Simulation summary

O diffusion along the Σ13 (431)[-111] symmetric tilt grain boundary in fcc Cu by PBEsol (remark: the same calculation in r2SCAN missed its lab check) -> segregation energy from its most stable site in bulk Cu (negative if bound) -1.24 eV
amorphous In-Ga-Zn oxide (In:Ga:Zn = 1:4:1), O atom (bonded to 1 In and 2 Ga; 2.53 Å from the defect) at an O vacancy holding one H (charge +1; as H on metal; the missing O was bonded to 3 Ga; nearest metals Ga at 1.7 Å, Ga at 1.9 Å, Ga at 2.4 Å, Ga at 3.6 Å and Ga at 3.8 Å) by r2SCAN (remark: not checked against measurements; a learned potential made the glass; without the cell's charged background, about 0.2 eV higher per unit of positive charge; with the core hole its sign may differ) -> initial-state O 1s binding-energy shift (relative to its element's mean in the defect-free film) 0.19 eV, initial-state O 1s binding-energy shift (relative to the same atom without the defect) 0.48 eV
bare Ta(110) slab, O atom (in C5H12AlO; bonded to C and Al, and to 2 Ta of the surface) of reacted AlMe2(OiPr) (split into C5H12AlO (on Ta) and H (on Ta)), coverage 0.81 × 10¹⁴ cm⁻² by r2SCAN ΔSCF on r2SCAN+rVV10 geometries (remark: not checked against measurements; other products may be lower) -> core-level O 1s binding-energy shift (relative to O bonded to C and Al in gaseous AlMe2(OiPr), after adding the adsorbate-free surface's work function) 0.28 eV, initial-state part of the O 1s shift (relative to O bonded to C and Al in gaseous AlMe2(OiPr), after adding the adsorbate-free surface's work function) 3.09 eV, final-state (screening) part of the O 1s shift (relative to O bonded to C and Al in gaseous AlMe2(OiPr), after adding the adsorbate-free surface's work function) -2.81 eV
gaseous FeCpMe(CO)2, name: dicarbonyl(cyclopentadienyl)(methyl)iron by G0W0@ωB97X-D3(BJ)//ωB97X-D3(BJ) (remark: not checked against measurements) -> binding energy of occupied level 13 (counted from the highest, with levels of like energy grouped) 15.9 eV, binding energy of occupied level 14 (counted from the highest, with levels of like energy grouped) 18.1 eV, binding energy of occupied level 15 (counted from the highest, with levels of like energy grouped) 18.4 eV, binding energy of occupied level 16 (counted from the highest, with levels of like energy grouped) 18.6 eV, binding energy of occupied level 17 (counted from the highest, with levels of like energy grouped) 18.6 eV, binding energy of occupied level 18 (counted from the highest, with levels of like energy grouped) 21.2 eV
β-gallium sesquioxide in No. 12, point defect C(i), defects of charge +4, no scattering by free electrons or holes, mean over crystal directions by PBEsol (partly with r2SCAN force constants) + T-matrix and Boltzmann transport (remark: the same calculation in r2SCAN missed its lab check on dopants that give free carriers; the defect's scattering is probably a little low; rough, as a distortion around the defect is nearly unstable) -> lattice thermal conductivity at 300 K (1e17 defects/cm³) 16.9 W/(m K), lattice thermal conductivity at 300 K (1e18 defects/cm³) 16.7 W/(m K), lattice thermal conductivity at 300 K (1e19 defects/cm³) 14.8 W/(m K), lattice thermal conductivity at 300 K (1e20 defects/cm³) 8.74 W/(m K), lattice thermal conductivity at 300 K (1e21 defects/cm³) 3.32 W/(m K)
wurtzite AlN in P63mc, Si on Al's site next to a vacancy of Al, charge -1, spin 1/2, about C1 symmetry, nucleus: Al with 4 N at 1.87 to 1.90 Å, 1.87 Å from the atom with the most spin, the lower in isotropic coupling's size of 2 such by DD-PBE0 on HSE06 geometries (remark: the isotropic part lacks core polarization) -> isotropic ²⁷Al hyperfine coupling a -28.3 MHz, axial ²⁷Al hyperfine coupling b (A∥ = a + 2b) 1.29 MHz
α-cristobalite SiO2(101) with 4.9 F per nm², surface F atom (bonded to Zr of the adsorbate; 0.7 Å above the adsorbate-free surface's top heavy atom) beside reacted ZrCp(NMe2)3 (split into C9H17FN2Zr (with F from the slab, with no bond to the surface) and C2H6N (on Si)), coverage 0.61 per nm² by PBEsol ΔSCF on r2SCAN+rVV10 geometries (remark: its lab check passed, but had no case like this; other products may be lower) -> core-level F 1s binding energy (from the vacuum level of the adsorbate-free surface, calibrated to one measured line) 689.75 eV
amorphous HfO2 with a surface OH density of 6.7 nm⁻², N atom (bonded to 2 H and C, and to Hf of the surface) of intact adsorbed tBuNH2, coverage 0.84 × 10¹⁴ cm⁻² by PBEsol ΔSCF on r2SCAN+rVV10 geometries (remark: its lab check passed, but had no case like this; one small patch, and a learned potential made the glass) -> core-level N 1s binding energy (from the vacuum level of the adsorbate-free surface, calibrated to one measured line) 404.15 eV
TiSi2O6 with an amorphous structure, one Cl2 molecule, lowest-energy site in one cell, centered 2.98 Å from the nearest atom of the pristine glass, shortest contact Cl–O 3.22 Å by r2SCAN on r2SCAN+rVV10 geometries (remark: not checked against measurements; a learned potential made the glass; bonds of the glass change; for the intact gas, which may also react with the glass) -> solution energy (from the free gas, negative if bound) -0.11 eV
bare Rh(111), band of the antisymmetric deformation of CH3 bonded to Si (mixed with the umbrella of CH3 bonded to N; 6 modes per cell) at the reacting site after the step SiMe3(NMe2) → SiMe3* + NMe2*, 1.0 nm² cell by rev-vdW-DF2 (remark: not checked against measurements; the product may have lower forms) -> infrared intensity (per cell, field normal to the surface) 0.4 km/mol
hydroxylated wurtzite ZnO(0001), with 5.6 bridging OH per nm², recoil ejection of Zn from the surface, kick along the outward normal to the Zn atom, which has 4 Zn-O bonds to the surface and lies 2.37 Å below the highest atom, 1.08 nm² cell at 0 K, one trajectory after a recoil of 12.24 eV by r2SCAN molecular dynamics -> gain in potential energy (at 91.23 fs) 8.56 eV, gain in potential energy (at 109.23 fs) 8.38 eV, gain in potential energy (at 127.23 fs) 8.73 eV
single O vacancy in the near-interface region of an amorphous SiO2/(-201)-oriented β-Ga2O3 structure, 5.1 Å into the amorphous SiO2 from interface 1, total charge 0, reaction: Si-Si + H2 → Si-H + H-Si by HSE06 + transition-state theory with a kT/h prefactor (remark: one path at one site in one model; not checked against measurements) -> log10 of the zero-point-corrected reverse rate per second (at 125 °C) -18.8, log10 of the zero-point-corrected reverse rate per second (at 400 °C) -5.6
bare Mo(110) slab, N atom (in C8H24N4Ta; bonded to 2 C and Ta, and to Mo of the surface; N-C 1.45 to 1.47 Å, N-Ta 2.35 Å, N-surface Mo 2.19 Å) of reacted Ta(NMe2)5 (split into C8H24N4Ta (on Mo) and C2H6N (on Mo)), coverage 0.89 × 10¹⁴ cm⁻² by RPBE ΔSCF on r2SCAN+rVV10 geometries (remark: not checked against measurements; other products may be lower) -> core-level N 1s binding-energy shift (relative to N bonded to 2 C and Ta in gaseous Ta(NMe2)5, a mean over 5 such atoms, after adding the adsorbate-free surface's work function) 0.24 eV
F at the coincidence interface of Ir(111) with β-Si3N4(0001), one solute atom per 1.60 nm², matched at 25:3 surface cells, rotated by 30°, Si3N4 strained by 3.2% and 3.2% by RPBE (remark: the same calculation in r2SCAN missed its lab check; an idealized interface, with no sites tried inside the Si3N4; the fracture surfaces are metastable; includes a transfer of charge that parted faces wouldn't have) -> Rice-Wang change in the work of separation per solute atom (negative if embrittling) (solute on the Si3N4 fracture surface) -2.01 eV
Sr-doped polar orthorhombic (Pca2_1) Hf0.5Zr0.5O2 with Sr on 3.12% of cation sites, compensating vacancies on 1.56% and uncompensated vacancies on 1.56% of the O sites, stress-free, single Zr16Hf15SrO62 special quasirandom structure, collective polarization reversal through the nonpolar tetragonal intermediate by r2SCAN (remark: the same calculation in r2SCAN+rVV10 missed its lab check; real films switch at far lower fields) -> intrinsic coercive field from the path's steepest slope (forward) 9.9 MV/cm, intrinsic coercive field from the path's steepest slope (backward) 7.4 MV/cm
a-InGaZnO4 (low density, 5.53 g/cc), O vacancy holding one H (charge 0; as H on metal; the missing O was bonded to 1 In, 1 Ga and 1 Zn; nearest metals Ga at 1.7 Å, Zn at 2.2 Å, In at 2.3 Å, Ga at 2.8 Å and Ga at 3.3 Å) by HSE06 on r2SCAN geometries (remark: not checked against measurements; a learned potential made the glass; it may ionize in a larger cell; this form is never the stable one in HSE06) -> standard deviation of the whole ESR pattern from In, Ga and H hyperfine splittings 787.2 mT, standard deviation of the whole ESR pattern from In, Ga and H hyperfine splittings (without the nucleus that adds most) 34.1 mT, participation ratio of the spin (as a share of a cell of about 170 atoms) 0.028
the 180° domain wall on (010) in polar orthorhombic (Pca21) ZrO2, with the tetragonal pattern reversed and the polar layers in register, which is locally Pbca, strained across the polar axis by 0% along a and +3% along b by LDA on r2SCAN+rVV10 geometries (remark: not checked against measurements) -> wall energy -2.4 mJ/m²
amorphous InGaO_x (In/Ga = 3/1), O atom (bonded to 3 In; 3.23 Å from the defect) at interstitial H (charge -1; as H on metal; nearest metals In at 1.8 Å, In at 1.9 Å, In at 3.0 Å, In at 3.1 Å and In at 3.1 Å) by r2SCAN (remark: such values missed their lab check; a learned potential made the glass; usually not the lowest form at this charge) -> quadrupole coupling C_Q of ¹⁷O 5.18 MHz, field-gradient asymmetry η 0.01
reaction of adsorbed ZrI4 with adsorbed SiCl3 to adsorbed ZrI3 and adsorbed SiCl3I on Si-terminated ZrSi2(021) (axes c < a < b) by optB88-vdW//rev-vdW-DF2 (remark: the same calculation in rev-vdW-DF2 missed its lab check; only an estimate, as no saddle converged; the top lies below the separated reactants or products) -> activation barrier from the separately adsorbed reactants 0.92 eV
reaction Co(EtCp)2(g) + 5 (CH3)3CNH2(g) → Co(s) + 5 CH3C(CH2)NH2(g) + 19/2 C2H4(g) by optB88-vdW//rev-vdW-DF2 (remark: this method missed its lab check, putting depositions too far uphill) -> electronic reaction energy 10.59 eV, reaction free energy with each gas at 1 bar (200 °C) 2.76 eV, reaction free energy with each gas at 1 bar (300 °C) 1.29 eV, reaction free energy with each gas at 1 bar (400 °C) -0.15 eV
Ge migration along the coincidence-lattice interface of Cu(111) with Si-terminated 3C-SiC(111), 13:9 coincidence cell, rotation angle 13.9°, SiC strained by -1.4% and -1.4% by PBEsol (remark: the same calculation in r2SCAN missed its lab check; an idealized interface) -> migration barrier of the pair of substitutional Ge and a vacancy on Cu sites (along [-101]) 0.93 eV, migration barrier of the pair of substitutional Ge and a vacancy on Cu sites (along [1-21]) 0.93 eV
rocksalt magnesium monoxide, Ga(Mg)-Ga(Mg) associate, charge +1, spin 1/2, about C2v symmetry, nucleus: Mg with 6 O at 2.05 to 2.13 Å, 4.32 Å from the atom with the most spin, mean of 2 alike by HSE06 (remark: this charge is never the stable one) -> quadrupole coupling eQVzz/h of ²⁵Mg -3.13 MHz, field-gradient asymmetry η 0.50, net spin on the atom (in its Voronoi cell) 0.009 electrons, net s spin on the atom (in its PAW sphere) 0.003 electrons, net p spin on the atom (in its PAW sphere) 0.001 electrons, net d spin on the atom (in its PAW sphere) 0.001 electrons
bare CoSi2(111), ending in a Si-Co-Si trilayer, ordered monolayer of the carboxylic acid C5H10O2 (R-COOH → RCOO* + ½ H2, R = butyl) by BEEF-vdW on rev-vdW-DF2 geometries (remark: not checked against measurements; a small difference, which magnifies errors) -> reaction energy per added molecule (on going from 3.28 to 4.10 per nm², negative if favourable) -2.1 eV
clean (110) surface of In0.5Ga0.5As, C atom (in CH3; bonded to 3 H, and to Ga of the surface) of reacted GaMe3 (split into C2H6Ga (on As) and CH3 (on Ga)), coverage 0.69 × 10¹⁴ cm⁻² by HSE06 ΔSCF on r2SCAN+rVV10 geometries (remark: not checked against measurements; the alloy is an ordered stand-in; other products may be lower) -> core-level C 1s binding-energy shift (relative to C bonded to 3 H and Ga in gaseous GaMe3) -1.67 eV
gaseous IrH, name: iridium monohydride by binary-encounter-Bethe (BEB) theory on G0W0 levels//ωB97X-D3(BJ) (remark: not checked against measurements) -> electron-impact ionization rate coefficient (Maxwellian electrons, kT = 2 eV) 7.1e-16 m³/s, electron-impact ionization rate coefficient (Maxwellian electrons, kT = 3 eV) 4.3e-15 m³/s, electron-impact ionization rate coefficient (Maxwellian electrons, kT = 5 eV) 2.1e-14 m³/s, electron-impact ionization rate coefficient (Maxwellian electrons, kT = 10 eV) 8.1e-14 m³/s
wurtzite gallium mononitride, Li(i)-Fe(Ga) associate, charge +1, spin 5/2, about Cs symmetry, nucleus: Ga with 4 N at 1.94 to 1.95 Å, 3.19 Å from the atom with the most spin, mean of 2 alike, the lower in isotropic coupling's size of 2 such by PBEsol on HSE06 geometries -> quadrupole coupling eQVzz/h of ⁶⁹Ga -4.77 MHz, net spin on the atom (in its Voronoi cell) 0.013 electrons
aqueous reaction of H3PO4 with Si(NH2)2(OH)–NHSiH3 (a molecular model of silicon nitride) to cleave the Si–N linkage, plus 4 explicit H2O, etchant conc. 1 M, proceeding associatively by ωB97M-V/C-PCM//B3LYP-D4 (remark: this method missed its lab check; the vibrations don't confirm a saddle) -> Gibbs energy of the first transition state relative to the separated reactants (Si-O forms, 25 °C) 6.0 kJ/mol
cubic InAl3P4 in No. 215, point defect Rh(Al), alloy with ordered site occupancies by HSE06 (remark: less sure for a partly filled d or f shell; the host's gap may be too narrow) -> transition level above valence band (+1/0) 0.65 eV, transition level below conduction band (+1/0) 1.75 eV, transition level above valence band (0/-1) 1.49 eV, transition level below conduction band (0/-1) 0.92 eV, transition level above valence band (-1/-2) 2.00 eV, transition level below conduction band (-1/-2) 0.40 eV
reaction RhCl(CO)2* → RhCl(CO)* + CO* on Si-terminated MnP-type RhSi(011) (axes b < a < c) precovered with 3.8 N(CH3)2 per nm², supercell area of 1.58 nm² by rev-vdW-DF2 -> Rh-C distance in the transition state (breaking bond) 3.38 Å, magnitude of the transition state's imaginary frequency (rigid slab) 101 cm-1, net Bader charge on the adsorbate in the transition state -1.44 e, zero-point correction to the forward barrier -0.03 eV
BN, recoiling N atom, hexagonal BN structure, bonded to 3 B, 192-atom cell at 0 K, at r2SCAN+rVV10's lattice, kicked along [0.16 -1 0.84 0.47], 60° from pointing at a bonded neighbour, on a line that passes 1.0 Å from the N atom 4.2 Å ahead, one trajectory after a recoil of 24.8 eV by HSE06 on r2SCAN geometries (remark: not checked against measurements) -> potential energy over the perfect crystal's (at the trajectory's highest frame) 19.81 eV
alpha-aluminum(III) oxide, point defect Mn(Al), charge -1, spin 5/2, about C3 symmetry, nucleus: O with 3 Al at 1.80 to 1.92 Å and 1 Mn at 1.99 Å, 1.99 Å from the atom with the most spin, mean of 3 alike by PBEsol on HSE06 geometries -> isotropic ¹⁷O hyperfine coupling a -6.27 MHz, axial ¹⁷O hyperfine coupling b (A∥ = a + 2b) -1.29 MHz, quadrupole coupling eQVzz/h of ¹⁷O 1.94 MHz, net spin on the atom (in its Voronoi cell) 0.091 electrons
F-43m CdTe host with antimony incorporated at 3.12% of the tellurium lattice positions (4.5×10²⁰ cm⁻³), regular array of uncharged dopant atoms, r2SCAN+rVV10-optimized cell of the undoped host, spin-orbit effects omitted by r2SCAN (remark: not checked against measurements) -> dopant scattering potential for holes (rms matrix element times cell volume, between states 0.48 Å⁻¹ apart and 0.18 eV from the band edge) 140 eV Å³